DFT (PBE) run on ordered In₀.₂Ga₀.₂Al₀.₆As (R3m, No. 160), Zn_Al (site 3 of 3), substitution level 1/12 finished: energy of substitution = 1.02 eV
DFT-LDA run on SnSi2Ge3 (P3m1), Bi substituting for Sn, 1 in 4 (remark: doubtful: it includes the strain energy of another functional's geometry) finished: energy of substitution = 0.94 eV
DFT (PBEsol) run on Co3Ru (P63/mmc), Fe substituting for Ru, 1 in 6 finished: energy of substitution = -0.35 eV
DFT (PBEsol) run on KAuF₄ (I4/mcm, No. 140), Se_F, substitution level 1/16 (remark: doubtful: it includes the strain energy of another functional's geometry) finished: energy of substitution = 3.56 eV
rev-vdW-DF2 run on fcc Pd, Au_Pd, substitution level 1/27 (remark: doubtful: it includes the strain energy of another functional's geometry) finished: energy of substitution = -0.15 eV
revPBE+D3(BJ) run on GaAl₅As₆ (Pmm2, No. 25), Si_As (site 2 of 4), substitution level 1/12 finished: energy of substitution = 1.83 eV
PET-MAD-S 1.6 (machine-learned potential) run on SrCu₄As₂ (R3̄m, No. 166), K_Sr, substitution level 1/4 finished: energy of substitution = 1.39 eV
revPBE run on In₆P₅Sb (P1, No. 1), Sn_P (site 4 of 5), substitution level 1/15 (remark: doubtful: it includes the strain energy of another functional's geometry) finished: energy of substitution = 1.50 eV
r2SCAN meta-GGA run on MoAl₅ (P1̄, No. 2), Cd_Al (next to 9 Al and 3 Mo), substitution level 1/30 finished: energy of substitution = 1.03 eV
MACE-MPA-0 (machine-learned potential) run on ordered Cd₀.₂₅Hg₀.₂₅Zn₀.₅S (P3m1, No. 156), Mn_Zn (site 2 of 2), substitution level 1/8 finished: energy of substitution = 0.30 eV
r2SCAN meta-GGA run on antifluorite Mg₂Pb, In_Mg, substitution level 1/16 finished: energy of substitution = 0.88 eV
DFT (PBEsol) run on ordered In₀.₂Al₀.₈Sb (Cm, No. 8), Cd_Al (site 3 of 4), substitution level 1/12 (remark: doubtful) finished: energy of substitution = 0.52 eV
PET-OMat-S (machine-learned potential) run on Ge (P3̄m1, No. 164), In_Ge, -2% (0001) epitaxial strain, dopant fraction 1/36 finished: energy of substitution = 0.80 eV
MACE-MPA-0 (machine-learned potential) run on Cd2SeTe (P3m1), S substituting for Se, 1 in 9 finished: energy of substitution = 0.11 eV
r2SCAN+rVV10 run on Ti₂HfCN₂ (Imm2, No. 44), Nb_Ti (site 2 of 2), substitution level 1/10 (remark: doubtful: it includes the strain energy of another functional's geometry) finished: energy of substitution = 1.22 eV
PET-OMat-S+D3(BJ) (machine-learned potential) run on HfSn₄S₇Se₃ (P1, No. 1), P_Se (site 1 of 3), substitution level 1/6 finished: energy of substitution = 1.65 eV
SevenNet-0 (machine-learned potential) run on ZrP2O7 (Pa-3), N substituting for O (next to 2 P), 1 in 28 finished: energy of substitution = 4.32 eV
DFT (PBEsol) run on CuIrAl (Pmmm, No. 47), Ag_Cu, substitution level 1/8 finished: energy of substitution = 0.32 eV
vdW-DF-C09 run on ordered Ta₀.₅Nb₀.₅Cr₂ (F4̄3m, No. 216), Mn_Ta, substitution level 1/4 (remark: doubtful: it includes the strain energy of another functional's geometry) finished: energy of substitution = 1.10 eV
DFT (PBEsol) run on Cs₂LiInCl₄ (P4mm, No. 99), Te_Cl (next to 1 Li), substitution level 1/16 finished: energy of substitution = 3.84 eV
DFT (PBEsol) run on gupeiite (Fe₃Si), Al_Si, substitution level 1/8 finished: energy of substitution = 0.73 eV
PBEsol+D3(BJ) run on ordered In₀.₂₅Ga₀.₇₅Se₀.₂₅S₀.₇₅ (P3m1, No. 156), P_Se, substitution level 1/4 (remark: doubtful: it includes the strain energy of another functional's geometry) finished: energy of substitution = 1.61 eV
PBE+D3(BJ) run on α-Si3N4 (P31c), Ge substituting for N (site 2 of 4), 1 in 16 (remark: doubtful: it includes the strain energy of another functional's geometry) finished: energy of substitution = 6.89 eV
SevenNet-l3i5 (machine-learned potential) run on ordered Ta₀.₅Nb₀.₅N (Pmm2, No. 25), O_N (next to 4 Nb and 2 Ta), substitution level 1/16 finished: energy of substitution = -1.18 eV
MACE-MPA-0 (machine-learned potential) run on BaNbO₃ (P6₃/mmc, No. 194), Cs_Ba (site 1 of 2), substitution level 1/6 finished: energy of substitution = 2.12 eV
vdW-DF2 run on PbSnTe2 (P4/mmm), Se substituting for Te (next to 2 Pb and 4 Sn), 1 in 16 (remark: doubtful: it includes the strain energy of another functional's geometry) finished: energy of substitution = -0.34 eV
r2SCAN+rVV10 run on NbV₂MoO₆ (R3, No. 146), Zr_Nb, substitution level 1/4 (remark: doubtful: it includes the strain energy of another functional's geometry) finished: energy of substitution = -3.84 eV
PBEsol+D3(BJ) run on Ga3AlSb2As2 (P-4m2), Pb substituting for Al, 1 in 4 (remark: doubtful: it includes the strain energy of another functional's geometry) finished: energy of substitution = 1.35 eV
revPBE run on Hf₂NbN₃ (P3̄m1, No. 164), W_Nb, substitution level 1/4 (remark: doubtful: it includes the strain energy of another functional's geometry) finished: energy of substitution = 2.49 eV
DFT (PBEsol) run on ordered Ga₀.₄Al₀.₆Sb (C2, No. 5), Sn_Ga, substitution level 1/6 (remark: doubtful) finished: energy of substitution = 0.84 eV
DFT (PBE) run on Zr₂Si (I4/mcm, No. 140), Ge_Si, substitution level 1/8 (remark: doubtful: it includes the strain energy of another functional's geometry) finished: energy of substitution = 0.16 eV
DFT-LDA run on SnCuO₂ (P4mm, No. 99), Al_Cu, substitution level 1/8 (remark: doubtful: it includes the strain energy of another functional's geometry) finished: energy of substitution = -4.40 eV